L10 NiCu, (001) plane strained biaxially by -2.4% / DFT-r2SCAN / V/N 10.7 Å³ per atom